DFT results

compound & symmetry & system & functional & lowest zone-center optical phonon frequency (negative if imaginary) [1/cm] \\
\hline
VZrCN & R3m & - & PET-OMAD-S (machine-learned potential) & 176.4 \\
C2H6Zn & P21/c & P = 8 GPa & DFT-LDA & 72.27 \\